We ran r2SCAN+rVV10 on LaY2ScS6 [R3] and found that its volume per atom is 25.0 Å³ per atom. We ran r²SCAN on Ti2Pd9Pt [P4/mmm] and found that its density of states at the Fermi level is 0.70 per eV per atom.